Simulation summary

GGA-PBE predicts that BaCaGe (P6<sub>3</sub>/mmc) has a ΔH<sub>f</sub> of -0.4 eV atom⁻¹.

r²SCAN gives AlZrTe (P4/nmm) a ΔH<sub>f</sub> of -0.7 eV atom⁻¹.

r²SCAN predicts that LiLuTl2 (Fm-3m) has a ΔH<sub>f</sub> of -0.3 eV atom⁻¹.

r²SCAN predicts that Ge2SbTe2 (I4/mmm) has a ΔH<sub>f</sub> of 0.0 eV atom⁻¹.

r²SCAN predicts that PbYCuSe<sub>2</sub>S (Cmcm) has a ΔH<sub>f</sub> of -1.2 eV atom⁻¹.

HSE predicts that Li3GaN2 (Ia-3) has a ΔH<sub>f</sub> of -0.6 eV atom⁻¹.

GGA-PBEsol predicts that BaCu<sub>2</sub>In<sub>3</sub> (P6/mmm) has a ΔH<sub>f</sub> of -0.2 eV atom⁻¹.

r²SCAN gives Ca2Al4TeSe7 (Pm) a ΔH<sub>f</sub> of -1.3 eV atom⁻¹.

r2SCAN+rVV10 predicts that Tl<sub>2</sub>SeO<sub>3</sub> (P-3) has a ΔH<sub>f</sub> of -0.9 eV atom⁻¹.

r2SCAN+rVV10 predicts that KYNi<sub>2</sub>Te<sub>4</sub> (P4mm) has a ΔH<sub>f</sub> of -0.7 eV atom⁻¹.

r²SCAN gives SrPbO<sub>2</sub> (C2/c) a ΔH<sub>f</sub> of -2.1 eV atom⁻¹.

r²SCAN gives ScFeGa4Si (P4/mmm) a ΔH<sub>f</sub> of -0.3 eV atom⁻¹.